Task: estimate the DFT-HSE06 result for an As atom (bonded to 1 H at 1.53 Å, 2 Ga at 2.49 to 2.50 Å and 1 In at 2.66 Å; bonded to the added H; 9.7 Å into the In0.5Ga0.5As from the other interface) at interstitial H (charge +1; 9.0 Å into the In0.5Ga0.5As from the interface) in a stack of overlayer of Al2O3 on (001)-oriented In0.5Ga0.5As terminated by arsenic atoms (remark: one small model of the interface; the alloy is an ordered stand-in).
Answer: q_As (IAO, ground state) 0.02 e